According to r²SCAN, LaNi6Sn6 (Immm, No. 71) has an electrons per atom (filled shells, Sn 5s) of 1.4, a band centre from the Fermi level (filled shells, Sn 5s) of -7.77 eV, an electrons per atom (filled shells, Sn 5p) of 2.8 and a band centre from the Fermi level (filled shells, Sn 5p) of -3.69 eV.
According to r²SCAN, Ni5CuGa6 (Cmmm) has an electrons per atom (filled shells, Ni 3d) of 8.9, a band centre from the Fermi level (filled shells, Ni 3d) of -2.19 eV, an electrons per atom (filled shells, Cu 3d) of 9.7, a band centre from the Fermi level (filled shells, Cu 3d) of -4.01 eV, an electrons per atom (filled shells, Ga 4s) of 1.1 and a band centre from the Fermi level (filled shells, Ga 4s) of -7.88 eV.
According to r²SCAN, Ti4W2Si3C3 (C2/c, No. 15) has an electrons per atom (filled shells, Ti 3d) of 2.9, a band centre from the Fermi level (filled shells, Ti 3d) of -2.95 eV, an electrons per atom (filled shells, W 5d) of 5.0, a band centre from the Fermi level (filled shells, W 5d) of -3.99 eV, an electrons per atom (filled shells, Si 3p) of 2.8 and a band centre from the Fermi level (filled shells, Si 3p) of -3.95 eV.
According to r²SCAN, YPt5Al2 (I4/mmm, No. 139) has an electrons per atom (filled shells, Y 4d) of 2.1, a band centre from the Fermi level (filled shells, Y 4d) of -3.59 eV, an electrons per atom (filled shells, Pt 5d) of 9.0, a band centre from the Fermi level (filled shells, Pt 5d) of -3.81 eV, an electrons per atom (filled shells, Al 3p) of 2.2 and a band centre from the Fermi level (filled shells, Al 3p) of -5.27 eV.
According to r²SCAN, Ti8S3 (C2/m, No. 12) has an electrons per atom (filled shells, Ti 3d) of 3.0, a band centre from the Fermi level (filled shells, Ti 3d) of -1.50 eV, an electrons per atom (filled shells, S 3p) of 4.6 and a band centre from the Fermi level (filled shells, S 3p) of -6.03 eV.
According to r²SCAN, TaNb3Ga2B2 (P3m1) has an electrons per atom (filled shells, Ta 5d) of 3.9, a band centre from the Fermi level (filled shells, Ta 5d) of -2.73 eV, an electrons per atom (filled shells, Nb 4d) of 4.1, a band centre from the Fermi level (filled shells, Nb 4d) of -2.53 eV, an electrons per atom (filled shells, Ga 4s) of 1.2 and a band centre from the Fermi level (filled shells, Ga 4s) of -6.07 eV.
According to r²SCAN, CrB-type YSi has an electrons per atom (filled shells, Y 4d) of 2.2, a band centre from the Fermi level (filled shells, Y 4d) of -2.12 eV, an electrons per atom (filled shells, Si 3p) of 3.0 and a band centre from the Fermi level (filled shells, Si 3p) of -3.04 eV.
At the r²SCAN+rVV10 level, Ba2Ag3BiSb4 (P-4m2, No. 115) shows an electrons per atom (filled shells, Bi 6p) of 3.2, a band centre from the Fermi level (filled shells, Bi 6p) of -4.02 eV, an electrons per atom (filled shells, Sb 5s) of 1.8, a band centre from the Fermi level (filled shells, Sb 5s) of -9.42 eV, an electrons per atom (filled shells, Sb 5p) of 4.0 and a band centre from the Fermi level (filled shells, Sb 5p) of -2.86 eV.
According to r²SCAN+rVV10, Rb2Pd3ThS6 (Fmmm, No. 69) has an electrons per atom (filled shells, Rb 4p) of 6.0, a band centre from the valence band top (filled shells, Rb 4p) of -10.33 eV, an electrons per atom (filled shells, Pd 4d) of 8.9, a band centre from the valence band top (filled shells, Pd 4d) of -2.52 eV, an electrons per atom (filled shells, Th 6d) of 2.4 and an electrons per atom (filled shells, Th 5f) of 0.6.
At the r²SCAN+rVV10 level, Rb2Cd2Te2Se (C2/m) shows an electrons per atom (filled shells, Rb 4p) of 6.0, a band centre from the valence band top (filled shells, Rb 4p) of -10.75 eV, an electrons per atom (filled shells, Cd 4d) of 10, a band centre from the valence band top (filled shells, Cd 4d) of -8.22 eV, an electrons per atom (filled shells, Te 5s) of 1.9 and a band centre from the valence band top (filled shells, Te 5s) of -10.36 eV.
According to r²SCAN+rVV10, W2MoTe6 (P3m1, No. 156) has an electrons per atom (filled shells, W 5d) of 5.2, a band centre from the valence band top (filled shells, W 5d) of -2.44 eV, an electrons per atom (filled shells, Mo 4d) of 5.4, a band centre from the valence band top (filled shells, Mo 4d) of -2.37 eV, an electrons per atom (filled shells, Te 5s) of 1.8 and a band centre from the valence band top (filled shells, Te 5s) of -11.41 eV.
At the r²SCAN level, La2Pd3Cu2 (Cmcm, No. 63) shows an electrons per atom (filled shells, La 5d) of 2.1, a band centre from the Fermi level (filled shells, La 5d) of -2.61 eV, an electrons per atom (filled shells, La 4f) of 0.2, a band centre from the Fermi level (filled shells, La 4f) of -2.39 eV, an electrons per atom (filled shells, Pd 4d) of 9.3 and a band centre from the Fermi level (filled shells, Pd 4d) of -3.17 eV.
According to r²SCAN, ZrTi5 (Cmmm, No. 65) has an electrons per atom (filled shells, Zr 4d) of 3.4, a band centre from the Fermi level (filled shells, Zr 4d) of -1.44 eV, an electrons per atom (filled shells, Ti 3d) of 2.9 and a band centre from the Fermi level (filled shells, Ti 3d) of -1.20 eV.
At the r²SCAN level, TiCrAlC (P-3m1, No. 164) shows an electrons per atom (filled shells, C 2p) of 3.3 and a band centre from the Fermi level (filled shells, C 2p) of -4.15 eV.
At the r²SCAN+rVV10 level, C11H10O4 (P-1, No. 2) shows an electrons per atom (filled shells, C 2p) of 2.6, a band centre from the valence band top (filled shells, C 2p) of -5.55 eV, an electrons per atom (filled shells, H 1s) of 0.6, a band centre from the valence band top (filled shells, H 1s) of -6.20 eV, an electrons per atom (filled shells, O 2p) of 4.4 and a band centre from the valence band top (filled shells, O 2p) of -5.26 eV.
According to r²SCAN+U, Ca3Co2Te2O12 (P1, No. 1) has an electrons per atom (filled shells, O 2p) of 5.1 and a band centre from the valence band top (filled shells, O 2p) of -2.20 eV.
According to r²SCAN, MgNi6Ga5 (Cmmm, No. 65) has an electrons per atom (filled shells, Ni 3d) of 9.0, a band centre from the Fermi level (filled shells, Ni 3d) of -2.10 eV, an electrons per atom (filled shells, Ga 4s) of 1.1, a band centre from the Fermi level (filled shells, Ga 4s) of -7.66 eV, an electrons per atom (filled shells, Ga 4p) of 2.5 and a band centre from the Fermi level (filled shells, Ga 4p) of -4.44 eV.
At the r²SCAN+rVV10 level, La2NTe (P4/nmm, No. 129) shows an electrons per atom (filled shells, La 5d) of 1.7, a band centre from the Fermi level (filled shells, La 5d) of -3.11 eV, an electrons per atom (filled shells, La 4f) of 0.2, a band centre from the Fermi level (filled shells, La 4f) of -2.90 eV, an electrons per atom (filled shells, N 2p) of 3.8 and a band centre from the Fermi level (filled shells, N 2p) of -3.35 eV.
At the r²SCAN level, CaLuCuSe2S (Cmcm, No. 63) shows an electrons per atom (filled shells, Lu 5d) of 2.1, an electrons per atom (filled shells, Lu 4f) of 14, a band centre from the valence band top (filled shells, Lu 4f) of -4.82 eV, an electrons per atom (filled shells, Cu 3d) of 9.7, a band centre from the valence band top (filled shells, Cu 3d) of -2.09 eV and an electrons per atom (filled shells, Se 4p) of 4.9.
At the r²SCAN level, RbYbP4O12 (P2_1/c, No. 14) shows an electrons per atom (filled shells, P 3p) of 1.1, a band centre from the valence band top (filled shells, P 3p) of -5.67 eV, an electrons per atom (filled shells, O 2p) of 5.0 and a band centre from the valence band top (filled shells, O 2p) of -2.90 eV.
At the r²SCAN level, La8AuIn2 (C2/m, No. 12) shows an electrons per atom (filled shells, In 5s) of 1.1, a band centre from the Fermi level (filled shells, In 5s) of -5.40 eV, an electrons per atom (filled shells, In 5p) of 2.1 and a band centre from the Fermi level (filled shells, In 5p) of -1.44 eV.
At the r²SCAN level, CsNaHg2F8 (P-1) shows an electrons per atom (filled shells, Cs 5p) of 6.0, a band centre from the valence band top (filled shells, Cs 5p) of -5.23 eV, an electrons per atom (filled shells, Hg 5d) of 9.5, a band centre from the valence band top (filled shells, Hg 5d) of -5.20 eV, an electrons per atom (filled shells, F 2p) of 5.6 and a band centre from the valence band top (filled shells, F 2p) of -2.26 eV.
At the r²SCAN+rVV10 level, C7H6N2S (P2_1/m, No. 11) shows an electrons per atom (filled shells, S 3p) of 4.4 and a band centre from the valence band top (filled shells, S 3p) of -1.70 eV.
At the r²SCAN level, K3PaGe2O8 (P-3m1) shows an electrons per atom (filled shells, K 3p) of 6.0, a band centre from the valence band top (filled shells, K 3p) of -12.13 eV, an electrons per atom (filled shells, Pa 6d) of 1.7, a band centre from the valence band top (filled shells, Pa 6d) of -3.75 eV, an electrons per atom (filled shells, Pa 5f) of 1.5 and a band centre from the valence band top (filled shells, Pa 5f) of -2.82 eV.
At the r²SCAN level, ZnGe(PO4)2 (C2/m, No. 12) shows an electrons per atom (filled shells, Zn 3d) of 9.9, a band centre from the valence band top (filled shells, Zn 3d) of -4.40 eV, an electrons per atom (filled shells, Ge 4s) of 0.6, a band centre from the valence band top (filled shells, Ge 4s) of -9.96 eV, an electrons per atom (filled shells, Ge 4p) of 1.0 and a band centre from the valence band top (filled shells, Ge 4p) of -6.96 eV.
At the r²SCAN+U level, MnGeO4 (Cmmm, No. 65) shows an electrons per atom (filled shells, O 2p) of 5.0 and a band centre from the valence band top (filled shells, O 2p) of -3.41 eV.
According to r²SCAN, Ba3Ni2Sn7 (Cmmm, No. 65) has an electrons per atom (filled shells, Ba 5p) of 6.0, a band centre from the Fermi level (filled shells, Ba 5p) of -13.39 eV, an electrons per atom (filled shells, Ni 3d) of 8.9, a band centre from the Fermi level (filled shells, Ni 3d) of -1.68 eV, an electrons per atom (filled shells, Sn 5s) of 1.6 and a band centre from the Fermi level (filled shells, Sn 5s) of -7.01 eV.
According to r²SCAN+U, K2GaNpCl6 (R3) has an electrons per atom (filled shells, K 3p) of 6.0, a band centre from the valence band top (filled shells, K 3p) of -13.39 eV, an electrons per atom (filled shells, Ga 4s) of 1.9, a band centre from the valence band top (filled shells, Ga 4s) of -3.47 eV, an electrons per atom (filled shells, Ga 4p) of 0.8 and an electrons per atom (filled shells, Np 6d) of 1.7.
According to r²SCAN+rVV10, Pb2CdCl6 (Pnnm, No. 58) has an electrons per atom (filled shells, Pb 6s) of 2.0, a band centre from the valence band top (filled shells, Pb 6s) of -5.99 eV, an electrons per atom (filled shells, Pb 6p) of 1.2, an electrons per atom (filled shells, Cd 4d) of 10, a band centre from the valence band top (filled shells, Cd 4d) of -7.15 eV and an electrons per atom (filled shells, Cl 3p) of 5.5.
At the r²SCAN level, Sc4MgRhGa2 (R-3m) shows an electrons per atom (filled shells, Ga 4p) of 2.9 and a band centre from the Fermi level (filled shells, Ga 4p) of -2.36 eV.
According to r²SCAN+rVV10, C7H14N2O4 (P-1, No. 2) has an electrons per atom (filled shells, N 2p) of 3.1 and a band centre from the valence band top (filled shells, N 2p) of -5.87 eV.
According to r²SCAN+U, SrBi4Fe4TiO15 (Cm, No. 8) has an electrons per atom (filled shells, Ti 3d) of 2.0, a band centre from the valence band top (filled shells, Ti 3d) of -3.11 eV, an electrons per atom (filled shells, O 2p) of 5.1 and a band centre from the valence band top (filled shells, O 2p) of -2.46 eV.